{"compound": "reaction Ru(EtCp)(dmpd)* → Ru(dmpd)* + (EtCp)* on Ru(10-15) precovered with 11.8 H per nm²", "system": "1.69 nm² cell, dmpd: 2,4-dimethylpentadienyl", "method": "optB88-vdW//rev-vdW-DF2", "remark": "the same calculation in rev-vdW-DF2 missed its lab check on clean surfaces' barriers; the barrier may be far too high, as the path may not begin at the reactant's lowest pose; DFT didn't follow the whole path", "activation energy (E_a) relative to the adsorbed reactant state [eV]": 1.70, "apparent activation barrier, referenced to the gas-phase reactant [eV]": -1.07}
{"compound": "surface reaction HCOOH_ads → CHOH_ads + O_ads on Rh(211) with 9.4 × 10¹⁴ cm⁻² of preadsorbed CO", "system": "1.07 nm² cell", "method": "rev-vdW-DF2", "remark": "this method missed its lab check on clean surfaces' barriers; the barrier may be too high, as the path starts above the reactants' lowest state", "activation energy (E_a) relative to the adsorbed reactant state [eV]": 1.96, "activation energy of the reverse reaction from the separately adsorbed products [eV]": 1.00, "apparent activation barrier, referenced to the gas-phase reactant [eV]": 1.20, "change in apparent activation energy relative to the clean surface, both measured from the gas phase [eV]": 1.30}